DFT results

According to Boltzmann equation in PET-OMat, on a structure that the potential relaxed and DFT didn't, with U's mass set to 175, B2 O6 U1 V1 (space group R-3) (temperature: 300, grain: 50, mass of: U, mass: 175.0) has a direction-averaged lattice thermal conductivity κ_lat at 300 K from the phonon BTE with a machine learning potential and one element's atomic mass altered of 8.94 W/mK, a κL along the highest-κL direction with one element's mass modified (BTE, MLIP, 300 K) of 9.01 W/mK, a Boltzmann-transport lattice thermal conductivity κl along the poorest-conducting direction at 300 K from a machine-learned force field after mass substitution on one element of 8.81 W/mK, a MLIP-BTE phonon thermal conductivity anisotropy factor (highest/lowest direction) at 300 K with one element's atomic mass modified of 1.02, a directionally averaged lattice thermal conductivity of the isotopically pure crystal at 300 K from the Boltzmann transport equation using a machine-learned interatomic potential, with a modified mass for one element of 8.99 W/mK and an average phonon linewidth-to-frequency ratio at 300 K from the Boltzmann transport equation using a machine-learned potential with the mass of one element altered of 1.80 %.
According to Boltzmann equation in PET-MAD, on a structure that the potential relaxed and DFT didn't, with Li's mass set to 69, Li2Zn3Ge3O4N4 (space group P-4) (temperature: 300, mass of: Li, mass: 69.0) has a direction-averaged lattice thermal conductivity κ_lat at 300 K from the phonon BTE with a machine learning potential and one element's atomic mass altered of 15.13 W/mK, a κL along the highest-κL direction with one element's mass modified (BTE, MLIP, 300 K) of 17.96 W/mK, a Boltzmann-transport lattice thermal conductivity κl along the poorest-conducting direction at 300 K from a machine-learned force field after mass substitution on one element of 9.47 W/mK, a MLIP-BTE phonon thermal conductivity anisotropy factor (highest/lowest direction) at 300 K with one element's atomic mass modified of 1.90, a directionally averaged lattice thermal conductivity of the isotopically pure crystal at 300 K from the Boltzmann transport equation using a machine-learned interatomic potential, with a modified mass for one element of 16.28 W/mK and an average phonon linewidth-to-frequency ratio at 300 K from the Boltzmann transport equation using a machine-learned potential with the mass of one element altered of 1.03 %.
According to Boltzmann equation in PET-OMat, on a structure that the potential relaxed and DFT didn't, with Pt's mass set to 106.4, Cu1 O2 Pt1 (space group Pmna) (temperature: 300, mass of: Pt, mass: 106.4) (remark: without scattering by spins) has a direction-averaged lattice thermal conductivity κ_lat at 300 K from the phonon BTE with a machine learning potential and one element's atomic mass altered of 24.69 W/mK, a κL along the highest-κL direction with one element's mass modified (BTE, MLIP, 300 K) of 28.42 W/mK, a Boltzmann-transport lattice thermal conductivity κl along the poorest-conducting direction at 300 K from a machine-learned force field after mass substitution on one element of 20.69 W/mK, a MLIP-BTE phonon thermal conductivity anisotropy factor (highest/lowest direction) at 300 K with one element's atomic mass modified of 1.37, a directionally averaged lattice thermal conductivity of the isotopically pure crystal at 300 K from the Boltzmann transport equation using a machine-learned interatomic potential, with a modified mass for one element of 25.02 W/mK and a κ_lat(300 K) along the a axis from the BTE with MLIP force constants and mass substitution on one element of 28.42 W/mK.
According to Boltzmann equation in PET-MAD, on a structure that the potential relaxed and DFT didn't, with Sn's mass set to 178.5, Hf1 O4 Sn1 (space group Cmmm) (temperature: 300, grain: 20, mass of: Sn, mass: 178.5) has a direction-averaged lattice thermal conductivity κ_lat at 300 K from the phonon BTE with a machine learning potential and one element's atomic mass altered of 32.50 W/mK, a κL along the highest-κL direction with one element's mass modified (BTE, MLIP, 300 K) of 43.78 W/mK, a Boltzmann-transport lattice thermal conductivity κl along the poorest-conducting direction at 300 K from a machine-learned force field after mass substitution on one element of 26.67 W/mK, a MLIP-BTE phonon thermal conductivity anisotropy factor (highest/lowest direction) at 300 K with one element's atomic mass modified of 1.64, a directionally averaged lattice thermal conductivity of the isotopically pure crystal at 300 K from the Boltzmann transport equation using a machine-learned interatomic potential, with a modified mass for one element of 33.51 W/mK and an average phonon linewidth-to-frequency ratio at 300 K from the Boltzmann transport equation using a machine-learned potential with the mass of one element altered of 1.00 %.
According to Boltzmann equation in PET-MAD, on a structure that the potential relaxed and DFT didn't, with Hg's mass set to 134, Hg2 In1 Li1 Te4 (space group I-4) (temperature: 300, mass of: Hg, mass: 134.0) has a direction-averaged lattice thermal conductivity κ_lat at 300 K from the phonon BTE with a machine learning potential and one element's atomic mass altered of 1.32 W/mK, a κL along the highest-κL direction with one element's mass modified (BTE, MLIP, 300 K) of 1.35 W/mK, a Boltzmann-transport lattice thermal conductivity κl along the poorest-conducting direction at 300 K from a machine-learned force field after mass substitution on one element of 1.26 W/mK, a MLIP-BTE phonon thermal conductivity anisotropy factor (highest/lowest direction) at 300 K with one element's atomic mass modified of 1.07, a directionally averaged lattice thermal conductivity of the isotopically pure crystal at 300 K from the Boltzmann transport equation using a machine-learned interatomic potential, with a modified mass for one element of 1.32 W/mK and an average phonon linewidth-to-frequency ratio at 300 K from the Boltzmann transport equation using a machine-learned potential with the mass of one element altered of 3.95 %.
According to Boltzmann equation in PET-MAD, on a structure that the potential relaxed and DFT didn't, with Hg's mass set to 112.4, HgCdS2 (space group I-42d) (temperature: 300, grain: 50, mass of: Hg, mass: 112.4) has a direction-averaged lattice thermal conductivity κ_lat at 300 K from the phonon BTE with a machine learning potential and one element's atomic mass altered of 1.03 W/mK, a κL along the highest-κL direction with one element's mass modified (BTE, MLIP, 300 K) of 1.11 W/mK, a Boltzmann-transport lattice thermal conductivity κl along the poorest-conducting direction at 300 K from a machine-learned force field after mass substitution on one element of 1.00 W/mK, a MLIP-BTE phonon thermal conductivity anisotropy factor (highest/lowest direction) at 300 K with one element's atomic mass modified of 1.11, a directionally averaged lattice thermal conductivity of the isotopically pure crystal at 300 K from the Boltzmann transport equation using a machine-learned interatomic potential, with a modified mass for one element of 1.04 W/mK and an average phonon linewidth-to-frequency ratio at 300 K from the Boltzmann transport equation using a machine-learned potential with the mass of one element altered of 6.11 %.
At the Boltzmann equation in PET-MAD, on a structure that the potential relaxed and DFT didn't, with Ag's mass set to 23 level, Ag1 Cu3 Na2 O6 (space group C2/m) (temperature: 300, mass of: Ag, mass: 23.0) shows a direction-averaged lattice thermal conductivity κ_lat at 300 K from the phonon BTE with a machine learning potential and one element's atomic mass altered of 11.85 W/mK, a κL along the highest-κL direction with one element's mass modified (BTE, MLIP, 300 K) of 29.15 W/mK, a Boltzmann-transport lattice thermal conductivity κl along the poorest-conducting direction at 300 K from a machine-learned force field after mass substitution on one element of 2.99 W/mK, a MLIP-BTE phonon thermal conductivity anisotropy factor (highest/lowest direction) at 300 K with one element's atomic mass modified of 9.74, a directionally averaged lattice thermal conductivity of the isotopically pure crystal at 300 K from the Boltzmann transport equation using a machine-learned interatomic potential, with a modified mass for one element of 11.94 W/mK and an average phonon linewidth-to-frequency ratio at 300 K from the Boltzmann transport equation using a machine-learned potential with the mass of one element altered of 2.10 %.
At the Boltzmann equation in PET-MAD, on a structure that the potential relaxed and DFT didn't, with Cu's mass set to 6.9 level, Be2 Cu1 Ga1 Te4 (space group I-42m) (temperature: 300, mass of: Cu, mass: 6.9) shows a direction-averaged lattice thermal conductivity κ_lat at 300 K from the phonon BTE with a machine learning potential and one element's atomic mass altered of 24.67 W/mK, a κL along the highest-κL direction with one element's mass modified (BTE, MLIP, 300 K) of 25.12 W/mK, a Boltzmann-transport lattice thermal conductivity κl along the poorest-conducting direction at 300 K from a machine-learned force field after mass substitution on one element of 23.77 W/mK, a MLIP-BTE phonon thermal conductivity anisotropy factor (highest/lowest direction) at 300 K with one element's atomic mass modified of 1.06, a directionally averaged lattice thermal conductivity of the isotopically pure crystal at 300 K from the Boltzmann transport equation using a machine-learned interatomic potential, with a modified mass for one element of 28.16 W/mK and an average phonon linewidth-to-frequency ratio at 300 K from the Boltzmann transport equation using a machine-learned potential with the mass of one element altered of 0.64 %.
At the Boltzmann equation in PET-MAD, on a structure that the potential relaxed and DFT didn't, with La's mass set to 45 level, La1 O6 Sc3 (space group Ia-3) (temperature: 300, mass of: La, mass: 45.0) shows a direction-averaged lattice thermal conductivity κ_lat at 300 K from the phonon BTE with a machine learning potential and one element's atomic mass altered of 2.03 W/mK, a κL along the highest-κL direction with one element's mass modified (BTE, MLIP, 300 K) of 2.03 W/mK, a Boltzmann-transport lattice thermal conductivity κl along the poorest-conducting direction at 300 K from a machine-learned force field after mass substitution on one element of 2.03 W/mK, a MLIP-BTE phonon thermal conductivity anisotropy factor (highest/lowest direction) at 300 K with one element's atomic mass modified of 1.00, a directionally averaged lattice thermal conductivity of the isotopically pure crystal at 300 K from the Boltzmann transport equation using a machine-learned interatomic potential, with a modified mass for one element of 2.03 W/mK and an average phonon linewidth-to-frequency ratio at 300 K from the Boltzmann transport equation using a machine-learned potential with the mass of one element altered of 6.83 %.